DFT results

At the DFT-HSE06 level, LaCeMo2O8 [I-4] shows a sizes of the largest moments within atomic spheres (Ce) of 0.96 μB and a sizes of the largest moments within atomic spheres (Mo) of 0.46 μB.